Calculated properties

ωB97X run on hexagonal Rb2Ag2SeTe (P-6m2) finished: calculated lowest direct band-gap energy E_dir = 4.772 eV
PBEsol run on rhombohedral GaAl6As7 (R3m) finished: calculated lowest direct band-gap energy E_dir = 1.294 eV